We ran DFT (PBEsol) on Ca4YSe5(110) (space group I4/m) (13.0 Å thick film) and found that its calculated bandgap is 0.00 eV.